an O vacancy with added H near the interface of HfO2/SiO2 on Si(001) (model 2), 0.8 Å into the amorphous SiO2 from interface 1, the upper (001) face of Si against SiO2; TASK (remark: one site in one model; shallow levels aren't counted; the passivant doesn't stay bonded at the defect; its depth differs with its charge); stable defect charge at EF − EV = 0, with EV that of Si 1 e; thermodynamically stable charge state for EF at the Si CBM -1 e
gallium nitride, indium–zinc complex (In_Ga–Zn_Ga), spin state with total moment 1 μB for defect charge 0 and 0 μB for defect charge -1; r²SCAN; configuration-coordinate difference ΔQ between the q = 0 and q = -1 equilibrium geometries 0.53 amu^½ Å; largest single-atom relaxation between charge states 0 and -1 0.02 Å
vacuum-separated Hf0.5Zr0.5O2 (010) slab containing 6 cation planes and constructed from the non-centrosymmetric orthorhombic structure (space group Pca2_1), (1×2) surface cell, no adsorbates, polar axis along [001], Hf and Zr on alternating planes; r2SCAN+rVV10 (remark: not checked against measurements; it may have no barrier to the lower form; only metastable); bond length averaged over cation layer 1 counting inward from the surface with the higher vacuum level E_vac 2.056 Å; bond length averaged over cation layer 2 counting inward from the surface with the higher vacuum level E_vac 2.135 Å; bond length averaged over cation layer 3 counting inward from the surface with the higher vacuum level E_vac 2.152 Å; bond length averaged over cation layer 4 counting inward from the surface with the higher vacuum level E_vac 2.141 Å; bond length averaged over cation layer 5 counting inward from the surface with the higher vacuum level E_vac 2.134 Å; bond length averaged over cation layer 6 counting inward from the surface with the higher vacuum level E_vac 2.080 Å
atomic N overlayer on the mixed Co–Si-terminated (100) facet of CoSi, N coverage of 5.1 atoms/nm²; BEEF-vdW on rescaled rev-vdW-DF2 geometries (remark: the same calculation in rev-vdW-DF2 missed its lab check on pure metals; the clean slab may be magnetic; metastable, as a structure with two adatoms bonded lies lower); E_ads per N atom vs. gas-phase NH3 − (3/2) H2, negative when exothermic 1.01 eV